* Mn2GaBi in P4/nmm: r2SCAN with spin-orbit coupling in second variation r2SCAN orbital moment on the atom with the largest magnetic moment 0.022 Bohr magnetons
* iron monotelluride (FeTe) in P6_3/mmc: r2SCAN with spin-orbit coupling in second variation r2SCAN orbital moment on the atom with the largest magnetic moment 0.109 Bohr magnetons
* Fe3GeTe2 in P63/mmc: r2SCAN with spin-orbit coupling in second variation r2SCAN orbital moment on the atom with the largest magnetic moment 0.059 Bohr magnetons
* Fe6C in C2/m: r2SCAN with spin-orbit coupling in second variation r2SCAN orbital moment on the atom with the largest magnetic moment 0.044 Bohr magnetons
* MnFeO3 in Cc: r2SCAN with spin-orbit coupling in second variation (remark: hardly tested for such a crystal) r2SCAN orbital moment on the atom with the largest magnetic moment 0.016 Bohr magnetons
* MnFe4 in Fmmm: r2SCAN with spin-orbit coupling in second variation r2SCAN orbital moment on the atom with the largest magnetic moment 0.000 Bohr magnetons
* Mn4CoSiB2 in I4/mcm: r2SCAN with spin-orbit coupling in second variation r2SCAN orbital moment on the atom with the largest magnetic moment 0.012 Bohr magnetons
* 1T-vanadium diselenide in P-3m1: r2SCAN with spin-orbit coupling in second variation r2SCAN orbital moment on the atom with the largest magnetic moment -0.022 Bohr magnetons
* Fe7IrO12 in R3: r2SCAN with spin-orbit coupling in second variation r2SCAN orbital moment on the atom with the largest magnetic moment 0.032 Bohr magnetons
* Rh2CoSb in I4/mmm: r2SCAN with spin-orbit coupling in second variation r2SCAN orbital moment on the atom with the largest magnetic moment 0.096 Bohr magnetons
* kagome iron monostannide: r2SCAN with spin-orbit coupling in second variation r2SCAN orbital moment on the atom with the largest magnetic moment 0.061 Bohr magnetons
* MnBi2 in P-3m1: r2SCAN with spin-orbit coupling in second variation r2SCAN orbital moment on the atom with the largest magnetic moment 0.060 Bohr magnetons
* TaFe3 in I-42d: r2SCAN with spin-orbit coupling in second variation r2SCAN orbital moment on the atom with the largest magnetic moment 0.057 Bohr magnetons
* ThHf2Fe9 in P6_3/mmc: r2SCAN with spin-orbit coupling in second variation r2SCAN orbital moment on the atom with the largest magnetic moment -0.045 Bohr magnetons